Computed values

Compound  Symmetry  System  Functional  Result  experiment
CuSbSr  No. 194  (0001)-plane biaxial strain: +1%  DFT (r2SCAN)  volume 26.5 Å³ per atom  -
rock-salt VN  Fm-3m  -  DFT (PBEsol)  formation energy -1.41 eV per atom  formation enthalpy -217.1 kJ/mol (cubic, 298 K)